Calculated properties

Al2AuCuTe4 (I-42m), temperature: 600, bands: hse06, carriers: electrons, doping: 19
functional: r²SCAN's bands fitted to HSE06's (with spin-orbit coupling)
band-gap energy of the bands employed, from HSE06 with spin-orbit coupling (SOC): 1.09 eV